Q: What does r2SCAN meta-GGA give for trigonal Ga3AlIn2N6(10-10) (space group No. 157) (slab thickness = 14.8 Å) (remark: doubtful: it includes the strain energy of another functional's geometry)?
A: The surface energy γ is 1.66 J m⁻².

Q: What does DFT (PBEsol) give for orthorhombic Ti2HgSn(110) (space group No. 47) (slab thickness = 7.3 Å)?
A: The surface energy γ is 1.27 J m⁻².

Q: What does DFT (PBE) give for rutile GeO2(001) (space group No. 136) (slab thickness = 5.8 Å) (remark: doubtful: it includes the strain energy of another functional's geometry)?
A: The surface energy γ is 0.84 J m⁻².

Q: What does SevenNet-l3i5 (machine-learned potential) give for rutile VO2(100) (space group No. 136) (slab thickness = 6.8 Å)?
A: The surface energy γ is 0.93 J m⁻².

Task: estimate the DFT (PBEsol) result for corundum-type In2O3(10-11) (slab thickness = 9.2 Å) (remark: doubtful: it includes the strain energy of another functional's geometry).
Answer: surface energy γ 1.53 J m⁻²

Q: What does DFT-LDA give for rhombohedral CoAg(10-10) (space group No. 166) (slab thickness = 5.5 Å) (remark: doubtful: it includes the strain energy of another functional's geometry)?
A: The surface energy γ is 1.66 J m⁻².

Task: estimate the DFT-LDA result for orthorhombic PbHfO3(001) (space group No. 62) (slab thickness = 8.7 Å) (remark: doubtful: it includes the strain energy of another functional's geometry).
Answer: surface energy γ 1.53 J m⁻²

Task: estimate the SevenNet-l3i5 (machine-learned potential) result for the (100) surface of GaAlAs2 (space group Pmn21) (8.0 Å film).
Answer: surface energy γ 0.61 J m⁻²